First-principles data

An N atom (in a molecule with no bond to the surface; bonded to 2 C and Ta; one of 5 alike) of intact adsorbed Ta(NMe2)5 on OH-terminated α-cristobalite SiO₂(101) bearing 4.9 single Si–OH groups per square nanometer (adsorbate coverage of 0.61 per nm²) was studied in PBEsol ΔSCF on r2SCAN+rVV10 geometries (remark: not checked against measurements; at best metastable, as a reacted form is lower), where its core-level N 1s binding-energy shift (relative to N bonded to 2 C and Ta in gaseous Ta(NMe2)5, a mean over 5 such atoms) equals -0.03 eV.

Within HSE06 ΔSCF on r2SCAN+rVV10 geometries, an N atom (in C8H24N4Ta; bonded to 2 C and Ta, and to Hf of the surface; one of 2 alike) of the adsorbed product of the step O-H* + Ta(NMe2)5 → O-Ta(NMe2)4* + HNMe2 on hydroxyl-covered monoclinic HfO₂(001) with a bridging OH density of 7.6 × 10¹⁴ cm⁻² (adsorbate coverage of 0.95 per nm²) (remark: not checked against measurements; the product may have lower forms) is found to have a core-level N 1s binding-energy shift (relative to N bonded to 2 C and Ta in gaseous Ta(NMe2)5, a mean over 5 such atoms) of -0.04 eV.